{"formula": "K2PaTe3O12", "sg": "R-3m", "xc": "r2SCAN", "3p-projected electron count per K site in the occupied bands": 6.0, "DOS-weighted average of E − EF over occupied K 3p states [eV]": -14.68, "6d-projected electron count per Pa site in the occupied bands": 1.6, "DOS-weighted average of E − EF over occupied Pa 6d states [eV]": -5.48, "5f-projected electron count per Pa site in the occupied bands": 1.5, "DOS-weighted average of E − EF over occupied Pa 5f states [eV]": -4.12}
{"formula": "defect chalcopyrite CdGa2Se4", "xc": "r2SCAN+rVV10", "4d-projected electron count per Cd site in the occupied bands": 10, "centroid of the occupied Cd 4d PDOS (E_VBM = 0) [eV]": -7.84, "4s-projected electron count per Ga site in the occupied bands": 1.0, "centroid of the occupied Ga 4s PDOS (E_VBM = 0) [eV]": -6.94, "4p-projected electron count per Ga site in the occupied bands": 1.8, "4p-projected electron count per Se site in the occupied bands": 4.6}
{"formula": "Y2CoSi2", "sg": "C2/m, monoclinic", "xc": "r2SCAN", "4d-projected electron count per Y site in the occupied bands": 2.2, "DOS-weighted average of E − EF over occupied Y 4d states [eV]": -2.20, "3d-projected electron count per Co site in the occupied bands": 7.9, "DOS-weighted average of E − EF over occupied Co 3d states [eV]": -1.81, "3p-projected electron count per Si site in the occupied bands": 3.0, "DOS-weighted average of E − EF over occupied Si 3p states [eV]": -2.75}
{"formula": "Sc2GeAs", "sg": "Cmcm, orthorhombic", "xc": "r2SCAN", "4s-projected electron count per As site in the occupied bands": 1.6, "DOS-weighted average of E − EF over occupied As 4s states [eV]": -10.93, "4p-projected electron count per As site in the occupied bands": 4.1, "DOS-weighted average of E − EF over occupied As 4p states [eV]": -2.85}
{"formula": "LaPdAgSi2", "sg": "I-4m2, tetragonal", "xc": "r2SCAN", "5d-projected electron count per La site in the occupied bands": 2.2, "DOS-weighted average of E − EF over occupied La 5d states [eV]": -2.56, "4f-projected electron count per La site in the occupied bands": 0.2, "DOS-weighted average of E − EF over occupied La 4f states [eV]": -2.04, "4d-projected electron count per Pd site in the occupied bands": 9.3, "DOS-weighted average of E − EF over occupied Pd 4d states [eV]": -3.35}
{"formula": "NaCeSn", "sg": "P63/mmc, hexagonal", "xc": "r2SCAN", "5p-projected electron count per Sn site in the occupied bands": 3.2, "DOS-weighted average of E − EF over occupied Sn 5p states [eV]": -1.51}
{"formula": "SrBiF7", "sg": "P21/m, monoclinic", "xc": "r2SCAN", "6s-projected electron count per Bi site in the occupied bands": 0.9, "centroid of the occupied Bi 6s PDOS (E_VBM = 0) [eV]": -8.00, "6p-projected electron count per Bi site in the occupied bands": 0.8, "centroid of the occupied Bi 6p PDOS (E_VBM = 0) [eV]": -3.62, "2p-projected electron count per F site in the occupied bands": 5.6, "centroid of the occupied F 2p PDOS (E_VBM = 0) [eV]": -1.46}
{"formula": "Ba2MnTiO6", "sg": "R-3m, rhombohedral", "xc": "r2SCAN+U", "5p-projected electron count per Ba site in the occupied bands": 5.9, "centroid of the occupied Ba 5p PDOS (E_VBM = 0) [eV]": -10.40, "3d-projected electron count per Mn site in the occupied bands": 4.8, "centroid of the occupied Mn 3d PDOS (E_VBM = 0) [eV]": -3.84, "3d-projected electron count per Ti site in the occupied bands": 2.0, "centroid of the occupied Ti 3d PDOS (E_VBM = 0) [eV]": -3.06}
{"formula": "Nb4WGe3", "sg": "I4/mcm, tetragonal", "xc": "r2SCAN", "4p-projected electron count per Ge site in the occupied bands": 2.9, "DOS-weighted average of E − EF over occupied Ge 4p states [eV]": -3.98}
{"formula": "NaEu(C2O4)(SO3)·3H2O", "sg": "P-1, triclinic", "xc": "r2SCAN+rVV10", "2p-projected electron count per C site in the occupied bands": 1.9, "centroid of the occupied C 2p PDOS (E_VBM = 0) [eV]": -6.90, "3p-projected electron count per S site in the occupied bands": 2.1, "centroid of the occupied S 3p PDOS (E_VBM = 0) [eV]": -5.01, "2p-projected electron count per O site in the occupied bands": 4.8, "centroid of the occupied O 2p PDOS (E_VBM = 0) [eV]": -3.76}
{"formula": "CaMg14Zr", "sg": "P-6m2", "xc": "r2SCAN", "4d-projected electron count per Zr site in the occupied bands": 4.0, "DOS-weighted average of E − EF over occupied Zr 4d states [eV]": -1.08}
{"formula": "La2Pd5Cu2Ag", "sg": "P4/mbm, tetragonal", "xc": "r2SCAN", "5d-projected electron count per La site in the occupied bands": 2.1, "DOS-weighted average of E − EF over occupied La 5d states [eV]": -3.28, "4f-projected electron count per La site in the occupied bands": 0.2, "DOS-weighted average of E − EF over occupied La 4f states [eV]": -2.59, "4d-projected electron count per Pd site in the occupied bands": 9.3, "DOS-weighted average of E − EF over occupied Pd 4d states [eV]": -3.05}
{"formula": "KCuMn2Br8", "sg": "P-3, trigonal", "xc": "r2SCAN+U+rVV10", "4p-projected electron count per Br site in the occupied bands": 5.5, "DOS-weighted average of E − EF over occupied Br 4p states [eV]": -2.08}
{"formula": "CoIr5Ga6", "sg": "Cmmm, orthorhombic", "xc": "r2SCAN", "3d-projected electron count per Co site in the occupied bands": 7.9, "DOS-weighted average of E − EF over occupied Co 3d states [eV]": -2.16, "5d-projected electron count per Ir site in the occupied bands": 8.1, "DOS-weighted average of E − EF over occupied Ir 5d states [eV]": -3.53, "4s-projected electron count per Ga site in the occupied bands": 1.0, "DOS-weighted average of E − EF over occupied Ga 4s states [eV]": -8.52}
{"formula": "HfAuB", "sg": "Cmcm, orthorhombic", "xc": "r2SCAN", "5d-projected electron count per Hf site in the occupied bands": 3.1, "DOS-weighted average of E − EF over occupied Hf 5d states [eV]": -3.27, "5d-projected electron count per Au site in the occupied bands": 9.5, "DOS-weighted average of E − EF over occupied Au 5d states [eV]": -5.33, "2p-projected electron count per B site in the occupied bands": 2.6, "DOS-weighted average of E − EF over occupied B 2p states [eV]": -4.35}
{"formula": "Au4In2Si", "sg": "P21/m, monoclinic", "xc": "r2SCAN", "3p-projected electron count per Si site in the occupied bands": 2.7, "DOS-weighted average of E − EF over occupied Si 3p states [eV]": -4.12}
{"formula": "RbTl2UI6", "sg": "R3, rhombohedral", "xc": "r2SCAN+U", "4p-projected electron count per Rb site in the occupied bands": 6.0, "centroid of the occupied Rb 4p PDOS (E_VBM = 0) [eV]": -11.26, "6s-projected electron count per Tl site in the occupied bands": 2.0, "centroid of the occupied Tl 6s PDOS (E_VBM = 0) [eV]": -4.92, "6p-projected electron count per Tl site in the occupied bands": 0.9, "6d-projected electron count per U site in the occupied bands": 1.8}
{"formula": "La2RuGe", "sg": "P21/m, monoclinic", "xc": "r2SCAN", "4s-projected electron count per Ge site in the occupied bands": 1.4, "DOS-weighted average of E − EF over occupied Ge 4s states [eV]": -8.49, "4p-projected electron count per Ge site in the occupied bands": 2.8, "DOS-weighted average of E − EF over occupied Ge 4p states [eV]": -2.45}
{"formula": "C11H8Cl4N3ORe", "sg": "P-1, triclinic", "xc": "r2SCAN+rVV10", "2p-projected electron count per N site in the occupied bands": 3.3, "centroid of the occupied N 2p PDOS (E_VBM = 0) [eV]": -5.70, "1s-projected electron count per H site in the occupied bands": 0.7, "centroid of the occupied H 1s PDOS (E_VBM = 0) [eV]": -6.28, "3p-projected electron count per Cl site in the occupied bands": 5.3, "centroid of the occupied Cl 3p PDOS (E_VBM = 0) [eV]": -2.88}
{"formula": "BaMgZn2F8", "sg": "P-1, triclinic", "xc": "r2SCAN", "5p-projected electron count per Ba site in the occupied bands": 5.9, "centroid of the occupied Ba 5p PDOS (E_VBM = 0) [eV]": -9.26, "3d-projected electron count per Zn site in the occupied bands": 9.9, "centroid of the occupied Zn 3d PDOS (E_VBM = 0) [eV]": -3.06, "2p-projected electron count per F site in the occupied bands": 5.8, "centroid of the occupied F 2p PDOS (E_VBM = 0) [eV]": -2.28}
{"formula": "La3YIn", "sg": "Cmcm, orthorhombic", "xc": "r2SCAN", "5s-projected electron count per In site in the occupied bands": 1.2, "DOS-weighted average of E − EF over occupied In 5s states [eV]": -5.35, "5p-projected electron count per In site in the occupied bands": 2.2, "DOS-weighted average of E − EF over occupied In 5p states [eV]": -1.44}
{"formula": "ScHf2Ni9", "sg": "R-3m, rhombohedral", "xc": "r2SCAN", "3d-projected electron count per Sc site in the occupied bands": 1.8, "DOS-weighted average of E − EF over occupied Sc 3d states [eV]": -2.33, "5d-projected electron count per Hf site in the occupied bands": 3.2, "DOS-weighted average of E − EF over occupied Hf 5d states [eV]": -2.96, "3d-projected electron count per Ni site in the occupied bands": 8.8, "DOS-weighted average of E − EF over occupied Ni 3d states [eV]": -2.13}
{"formula": "TiPt", "sg": "Cmcm, orthorhombic", "xc": "r2SCAN", "3d-projected electron count per Ti site in the occupied bands": 2.8, "DOS-weighted average of E − EF over occupied Ti 3d states [eV]": -2.43, "5d-projected electron count per Pt site in the occupied bands": 8.9, "DOS-weighted average of E − EF over occupied Pt 5d states [eV]": -4.28}
{"formula": "BaCuAs", "sg": "I41md", "xc": "r2SCAN+rVV10", "4p-projected electron count per As site in the occupied bands": 4.7, "centroid of the occupied As 4p PDOS (E_VBM = 0) [eV]": -2.19}